DFT results

| Compound | Case | Method | Minimum bond distance r<sub>min</sub>(O–Ru) [Å] | d<sub>max</sub>(O–Ru) [Å] | O–Hf bond length to the adsorbate [Å] |
|---|---|---|---|---|---|
| Ru(0001)-p(2×2)-O (θ = 1/4, hcp sites) | surface O atom (bonded to 3 Ru, and to Hf of the adsorbate; 0.1 Å above the adsorbate-free surface's top heavy atom) beside intact adsorbed HfF4, adsorbed at a surface density of 0.99 × 10¹⁴ per cm² | r2SCAN+rVV10 | 2.07 | 2.09 | 2.17 |